Within DFT-r2SCAN, a Ga atom (bonded to 5 O; 3.54 Å from the defect) at interstitial H (charge +1; as a hydroxyl; nearest metals Ga at 2.3 Å, Ga at 2.5 Å, In at 3.2 Å, Ga at 3.4 Å and In at 3.5 Å) in amorphous InGaZnO4 (cooled at 270 K/ps) (remark: such values missed their lab check; a learned potential made the glass; includes a lasting rearrangement of the glass) is found to have a quadrupole coupling C_Q of ⁷¹Ga of 18.4 MHz and a field-gradient asymmetry η of 0.70.